DFT results

[PBEsol, on the structure from r2SCAN, of the electrons alone] Cs1 F4 Lu1 [#63]: index of refraction (GGA-PBEsol) = 1.471, PBEsol birefringence = 0.008
[PBEsol, on the structure from rev-vdW-DF2, of the electrons alone] ordered GeI0.5Cl3.5 [#8]: index of refraction (GGA-PBEsol) = 1.709, PBEsol birefringence = 0.052
[PBEsol, on the structure from rev-vdW-DF2, of the electrons alone, at long wavelengths] Bi1 O6 Sb3 [#1]: index of refraction (GGA-PBEsol) = 2.324, PBEsol birefringence = 0.316